DFT results

When CH2CHCHCH2(a) → CH2CHCHCH(a) + H(a) on the Mo(110) facet is calculated with harmonic transition-state theory on optB88-vdW//rev-vdW-DF2 (remark: the same calculation in rev-vdW-DF2 missed its lab check on barriers), the log10 k_fwd (s⁻¹) at 200 °C is 7.8, the log10 k_fwd (s⁻¹) at 300 °C is 8.8, the log10 k_fwd (s⁻¹) at 400 °C is 9.5, the log10 of the site-normalized backward rate constant in s⁻¹ at unit coverages, 300 °C is 4.4 and the log10 of the reaction probability per incident gas molecule at 300 °C is 0.0. We ran harmonic transition-state theory on rev-vdW-DF2 on the reaction Al(C2H5)3Br* + TiBr3* → Al(C2H5)2Br* + Ti(C2H5)Br3* on Al-terminated Al3Ti(110) (remark: this method missed its lab check on barriers; the program warned about an electronic state; the barrier may be too low, as DFT didn't follow the whole path; a reactant or product has no intact minimum) and found that its log10 of the forward rate constant in site⁻¹ s⁻¹ at 200 °C and unit coverages is 7.5, its log10 of the forward rate constant in site⁻¹ s⁻¹ at 300 °C and unit coverages is 8.2 and its log10 of the forward rate constant in site⁻¹ s⁻¹ at 400 °C and unit coverages is 8.8. When the MoSi2(10-11) surface reaction SiBrI* → SiBr* + I* (hexagonal crystal structure, Si-terminated slab) is calculated with harmonic transition-state theory on optB88-vdW//rev-vdW-DF2 (remark: the same calculation in rev-vdW-DF2 missed its lab check on barriers; the surface itself rearranges; the saddle has no imaginary mode on a rigid slab; the barrier may be too low, as DFT didn't follow the whole path), the log10 k_fwd (s⁻¹) at 200 °C is 8.8, the log10 k_fwd (s⁻¹) at 300 °C is 9.5, the log10 k_fwd (s⁻¹) at 400 °C is 10.0 and the log10 of the site-normalized backward rate constant in s⁻¹ at unit coverages, 300 °C is 5.3. When the surface reaction Ta((CH3)3CN)(ads) → Ta(ads) + (CH3)3CN(ads) on Al3Ta(110) (Al termination) is calculated with harmonic transition-state theory on rev-vdW-DF2 (remark: this method missed its lab check on barriers; the saddle has no imaginary mode on a rigid slab; a much lower path may exist; an earlier saddle may be higher), the log10 k_fwd (s⁻¹) at 200 °C is -5.5, the log10 k_fwd (s⁻¹) at 300 °C is -2.6, the log10 k_fwd (s⁻¹) at 400 °C is -0.6 and the log10 of the site-normalized backward rate constant in s⁻¹ at unit coverages, 300 °C is 4.1. When SiCl2CH3* → CH3* + SiCl2* on the Si-terminated ZrSi2(021) surface (c < a < b) is calculated with harmonic transition-state theory on optB88-vdW//rev-vdW-DF2 (remark: the same calculation in rev-vdW-DF2 missed its lab check on barriers), the log10 k_fwd (s⁻¹) at 200 °C is -5.1, the log10 k_fwd (s⁻¹) at 300 °C is -2.1, the log10 k_fwd (s⁻¹) at 400 °C is 0.1 and the log10 of the site-normalized backward rate constant in s⁻¹ at unit coverages, 300 °C is -3.5. When the reaction CHF2* → CF2* + H* on Ir(211) is calculated with harmonic transition-state theory on RPBE//rev-vdW-DF2 (remark: the saddle is mainly another motion than the bond's breaking), the log10 k_fwd (s⁻¹) at 200 °C is 10.7, the log10 k_fwd (s⁻¹) at 300 °C is 10.9, the log10 k_fwd (s⁻¹) at 400 °C is 11.1 and the log10 of the site-normalized backward rate constant in s⁻¹ at unit coverages, 300 °C is 4.1. When Pt(CH3)(CO) dissociation into Pt(CH3) and CO on the Si-terminated (011) surface of PtSi (lattice axes b < a < c) is calculated with harmonic transition-state theory on rev-vdW-DF2 (remark: this method missed its lab check on barriers; a pose with a barely broken bond is lower), the log10 k_fwd (s⁻¹) at 200 °C is 2.3, the log10 k_fwd (s⁻¹) at 300 °C is 4.1 and the log10 k_fwd (s⁻¹) at 400 °C is 5.4. We ran harmonic transition-state theory on rev-vdW-DF2 on AlH2F(a) → AlH2(a) + F(a) on the Ru(0001) facet (remark: this method missed its lab check on barriers) and found that its log10 k_fwd (s⁻¹) at 200 °C is -7.4, its log10 k_fwd (s⁻¹) at 300 °C is -3.9, its log10 k_fwd (s⁻¹) at 400 °C is -1.4, its log10 of the site-normalized backward rate constant in s⁻¹ at unit coverages, 300 °C is 11.8 and its log10 of the reaction probability per incident gas molecule at 300 °C is 0.0. When CH3CHCHC(CH3)O* → CH3CCHC(CH3)O* + H* on Al/Ir-terminated IrAl(110) is calculated with harmonic transition-state theory on optB88-vdW//rev-vdW-DF2 (remark: the same calculation in rev-vdW-DF2 missed its lab check on barriers), the log10 k_fwd (s⁻¹) at 200 °C is 4.9, the log10 k_fwd (s⁻¹) at 300 °C is 6.4, the log10 k_fwd (s⁻¹) at 400 °C is 7.5, the log10 of the site-normalized backward rate constant in s⁻¹ at unit coverages, 300 °C is 3.7 and the log10 of the reaction probability per incident gas molecule at 300 °C is 0.0. We ran harmonic transition-state theory on r²SCAN+rVV10//rev-vdW-DF2 on *CNH → *NH + *C on β-Mo2N(001) (Mo/N-terminated) (remark: the same calculation in rev-vdW-DF2 missed its lab check on barriers; the program warned about an electronic state; the saddle has no imaginary mode on a rigid slab) and found that its log10 k_fwd (s⁻¹) at 200 °C is -2.6, its log10 k_fwd (s⁻¹) at 300 °C is 0.1 and its log10 k_fwd (s⁻¹) at 400 °C is 2.0. When the surface reaction SiF2N(CH3)2(ads) → SiFN(CH3)2(ads) + F(ads) on C49-TiSi2(021) with Si termination (lattice parameters a < c < b) is calculated with harmonic transition-state theory on RPBE//rev-vdW-DF2, the log10 k_fwd (s⁻¹) at 200 °C is 9.0, the log10 k_fwd (s⁻¹) at 300 °C is 9.7, the log10 k_fwd (s⁻¹) at 400 °C is 10.2 and the log10 of the site-normalized backward rate constant in s⁻¹ at unit coverages, 300 °C is 9.1. When SiH3OH* → SiH3* + OH* on Si-terminated tetragonal WSi2(112) is calculated with harmonic transition-state theory on RPBE//rev-vdW-DF2, the log10 k_fwd (s⁻¹) at 200 °C is 7.0, the log10 k_fwd (s⁻¹) at 300 °C is 7.8, the log10 k_fwd (s⁻¹) at 400 °C is 8.3, the log10 of the site-normalized backward rate constant in s⁻¹ at unit coverages, 300 °C is -3.3 and the log10 of the reaction probability per incident gas molecule at 300 °C is -9.1.